Computed values

## orthorhombic Hf2AgC (#63)
r2SCAN meta-GGA results
unscreened Drude ħω_p: 3.10 eV
minimum principal-axis bare plasma energy ħω_p,min: 2.35 eV
lowest plasmon frequency: 15.82 eV
plasmonic FOM (−Re ε/Im ε) at 633 nm: 0.10
solar absorptance of an opaque sample: 47 %
luminous transmittance T_lum for a 10 nm thin film: 29 %

## Ca2Cu3Al5 (Ibam)
r2SCAN meta-GGA results
unscreened Drude ħω_p: 5.01 eV
minimum principal-axis bare plasma energy ħω_p,min: 4.62 eV
lowest plasmon frequency: 13.39 eV
plasmonic FOM (−Re ε/Im ε) at 633 nm: 0.89
solar absorptance of an opaque sample: 31 %
luminous transmittance T_lum for a 10 nm thin film: 38 %

## monoclinic Pd2PtZn8 (#12)
r2SCAN meta-GGA results
unscreened Drude ħω_p: 6.94 eV
minimum principal-axis bare plasma energy ħω_p,min: 6.25 eV
lowest plasmon frequency: 13.01 eV
plasmonic FOM (−Re ε/Im ε) at 633 nm: 0.78
solar absorptance of an opaque sample: 29 %
luminous transmittance T_lum for a 10 nm thin film: 36 %

## ThRu2B2 (Fddd)
r2SCAN meta-GGA results
unscreened Drude ħω_p: 3.41 eV
minimum principal-axis bare plasma energy ħω_p,min: 2.86 eV
lowest plasmon frequency: 16.13 eV
solar absorptance of an opaque sample: 49 %
luminous transmittance T_lum for a 10 nm thin film: 22 %
spectral width of the hyperbolic regime: 0.00 eV

## monoclinic Sr2AgSi2 (#12)
r2SCAN meta-GGA results
unscreened Drude ħω_p: 2.45 eV
minimum principal-axis bare plasma energy ħω_p,min: 1.66 eV
lowest plasmon frequency: 12.45 eV
solar absorptance of an opaque sample: 59 %
luminous transmittance T_lum for a 10 nm thin film: 36 %
spectral width of the hyperbolic regime: 0.07 eV

## tetragonal ZrPt5As (#123)
r2SCAN meta-GGA results
unscreened Drude ħω_p: 2.67 eV
minimum principal-axis bare plasma energy ħω_p,min: 2.33 eV
lowest plasmon frequency: 20.97 eV
solar absorptance of an opaque sample: 44 %
luminous transmittance T_lum for a 10 nm thin film: 13 %
spectral width of the hyperbolic regime: 0.00 eV

## rhombohedral Ca3Ni7Sn2 (#166)
r2SCAN meta-GGA results
unscreened Drude ħω_p: 3.18 eV
minimum principal-axis bare plasma energy ħω_p,min: 1.97 eV
lowest plasmon frequency: 12.32 eV
plasmonic FOM (−Re ε/Im ε) at 633 nm: 0.43
solar absorptance of an opaque sample: 40 %
luminous transmittance T_lum for a 10 nm thin film: 35 %

## ZrNi6Zn5 (P2/m)
r2SCAN meta-GGA results
unscreened Drude ħω_p: 3.60 eV
minimum principal-axis bare plasma energy ħω_p,min: 2.53 eV
lowest plasmon frequency: 14.05 eV
plasmonic FOM (−Re ε/Im ε) at 633 nm: 0.05
solar absorptance of an opaque sample: 41 %
luminous transmittance T_lum for a 10 nm thin film: 22 %

## cubic TbCu4Ag (#216)
r2SCAN meta-GGA results
unscreened Drude ħω_p: 3.47 eV
lowest plasmon frequency: 10.23 eV
plasmonic FOM (−Re ε/Im ε) at 633 nm: 0.13
solar absorptance of an opaque sample: 36 %
luminous transmittance T_lum for a 10 nm thin film: 24 %
mean interband ε″ (800–2500 nm): 38

## orthorhombic Y3ZrN4 (#65)
r2SCAN meta-GGA results
unscreened Drude ħω_p: 4.80 eV
minimum principal-axis bare plasma energy ħω_p,min: 4.68 eV
lowest plasmon frequency: 1.78 eV
photon-energy span of the clear window above the plasmon: 0.74 eV
solar absorptance of an opaque sample: 51 %
luminous transmittance T_lum for a 10 nm thin film: 92 %

## monoclinic La6As2P3S (#12)
r²SCAN+rVV10 results
unscreened Drude ħω_p: 2.88 eV
minimum principal-axis bare plasma energy ħω_p,min: 2.79 eV
lowest plasmon frequency: 0.87 eV
photon-energy span of the clear window above the plasmon: 0.33 eV
solar absorptance of an opaque sample: 68 %
luminous transmittance T_lum for a 10 nm thin film: 50 %

## cubic Ni2ZnSn (#225)
r2SCAN meta-GGA results
unscreened Drude ħω_p: 7.10 eV
lowest plasmon frequency: 14.47 eV
solar absorptance of an opaque sample: 41 %
luminous transmittance T_lum for a 10 nm thin film: 34 %
mean interband ε″ (800–2500 nm): 2.4

## monoclinic K2AgCu2Cl6 (#12)
r²SCAN+U+rVV10 results
unscreened Drude ħω_p: 1.43 eV
minimum principal-axis bare plasma energy ħω_p,min: 0.18 eV
lowest plasmon frequency: 1.25 eV
interband absorption onset energy: 0.33 eV
photon-energy span of the clear window above the plasmon: 0.00 eV
solar absorptance of an opaque sample: 86 %

## tetragonal La2Rh2GeSi (#99)
r2SCAN meta-GGA results
unscreened Drude ħω_p: 2.10 eV
lowest plasmon frequency: 13.86 eV
solar absorptance of an opaque sample: 48 %
luminous transmittance T_lum for a 10 nm thin film: 27 %
spectral width of the hyperbolic regime: 0.00 eV
mean interband ε″ (800–2500 nm): 32

## cubic NbCo4Ag (#216)
r2SCAN meta-GGA results
unscreened Drude ħω_p: 3.37 eV
plasmonic FOM (−Re ε/Im ε) at 633 nm: 0.12
solar absorptance of an opaque sample: 38 %
luminous transmittance T_lum for a 10 nm thin film: 19 %
mean interband ε″ (800–2500 nm): 50

## monoclinic CaAu4In5 (#12)
r2SCAN meta-GGA results
unscreened Drude ħω_p: 5.36 eV
minimum principal-axis bare plasma energy ħω_p,min: 4.88 eV
lowest plasmon frequency: 10.75 eV
plasmonic FOM (−Re ε/Im ε) at 633 nm: 0.85
solar absorptance of an opaque sample: 24 %
luminous transmittance T_lum for a 10 nm thin film: 19 %